Simulation summary

[DFT-r2SCAN] Ca7 O32 Sn1 Zn24 (001) (P1): surface formation energy = 0.7 J m-2
[DFT-r2SCAN] ordered Ta0.5Nb0.5Al3 (001) (P4/mmm): surface formation energy = 2.2 J m-2
[r²SCAN+rVV10] ScCuIn2 (I4/mmm), (116) surface: surface formation energy = 1.3 J m-2
[r²SCAN+rVV10] CuInTe2 (I-42d), (102) surface: surface formation energy = 0.5 J m-2
[DFT-r2SCAN] AgCd2AlS4 (I-42m), (102) surface: surface formation energy = 0.5 J m-2
[DFT-r2SCAN] NaCl-type LaAs (100): surface formation energy = 0.6 J m-2
[DFT-r2SCAN] ordered Hg0.25Zn0.75Te (110) (Pmn2_1): surface formation energy = 0.2 J m-2
[RPBE] Cd2 In1 Pt1 (21-30) (P6_3/mmc): surface formation energy = 0.6 J m-2
[DFT-r2SCAN] BaZnGaF7 (P21/c), (10-1) surface (remark: perhaps lowered by a distortion): surface formation energy = 0.6 J m-2
[r²SCAN+U] tusionite (MnSn(BO3)2), (01-12) face: surface formation energy = 1.0 J m-2
[DFT-r2SCAN] half-Heusler LiMgP (F-43m), (110) surface: surface formation energy = 0.8 J m-2
[r²SCAN+rVV10] Pd1 Y1 Zn1 (101) (Pnma): surface formation energy = 1.4 J m-2
[DFT-r2SCAN] Cu4 Sn2 Sr1 (100) (I4/mcm): surface formation energy = 0.9 J m-2
[DFT-r2SCAN] Zr2NbB6 (P6/mmm), (10-13) surface: surface formation energy = 2.5 J m-2
[DFT-r2SCAN] In11 Nd5 Ni6 (110) (Cmmm), treated as non-magnetic: surface formation energy = 1.2 J m-2
[DFT-r2SCAN] Ca2 O6 Sb1 Sc1 (001) (P2_1/c): surface formation energy = 1.4 J m-2
[DFT-r2SCAN] C40 NbSi2 (21-31): surface formation energy = 2.2 J m-2
[DFT-r2SCAN] MgSc6S8 (P-1), (212) surface: surface formation energy = 0.6 J m-2
[DFT-r2SCAN] Pd1 Sc1 Zn1 (021) (Cmcm): surface formation energy = 1.5 J m-2
[DFT-r2SCAN] Al1 Ga15 Se32 Te8 (110) (I-4): surface formation energy = 0.2 J m-2
[DFT-r2SCAN] Cs4 H6 Sr1 (01-12) (R-3c): surface formation energy = 0.2 J m-2
[DFT-r2SCAN] Mg7 Sr2 (01-18) (R-3m): surface formation energy = 0.7 J m-2
[DFT-r2SCAN] N1 Zr6 (11-23) (P-3m1): surface formation energy = 1.9 J m-2
[DFT-r2SCAN] C1 S1 Y2 (10-14) (R-3m): surface formation energy = 0.9 J m-2
[DFT-r2SCAN] CsCl-type IrGa (100) (Pm-3m): surface formation energy = 1.4 J m-2
[DFT-r2SCAN] ordered In0.75Al0.25As (110) (I-42m): surface formation energy = 0.6 J m-2
[DFT-r2SCAN] AcAu2Cd4 (P42/mnm), (221) surface: surface formation energy = 0.8 J m-2
[DFT-r2SCAN] Ho2 Pb1 Pd2 (211) (P4/mbm): surface formation energy = 1.1 J m-2
[DFT-r2SCAN] Cu1 Ni1 Y1 (001) (Pmma), treated as non-magnetic: surface formation energy = 1.4 J m-2
[r²SCAN+rVV10] Pd2AuBi (P4/mmm), (211) surface: surface formation energy = 1.0 J m-2
[r²SCAN+rVV10] Na1 Nb1 O3 (010) (Pmc2_1): surface formation energy = 1.1 J m-2
[DFT-r2SCAN] Ni4 Si1 Y1 (201) (Cmmm), treated as non-magnetic: surface formation energy = 2.0 J m-2